PW91 gives a Sn atom occupying a Ga lattice site in Ga1 Sb1 (I-4m2, #119) (25% Sn-doped) an electronic density of states near the Fermi level (within about 0.4 eV) of 0.448 states/eV per atom.

MACE-MPA-0 (machine-learned potential) gives neutral antisite Te on the Pt sublattice in moncheite (PtTe<sub>2</sub>) (supercell of 27 atoms, under tellurium-rich conditions) (remark: doubtful: it includes the strain energy of another functional's geometry) a formation energy of 1.11 eV.

LAK predicts that the (11-20) surface of PbHgS2 (R3m) (6.1 Å film) has an electron affinity (EA) of 3.78 eV.

rev-vdW-DF2 gives a 2D form of matlockite-type PbFBr (thickness of 2 layers) a cleaving energy of 0.37 J m⁻².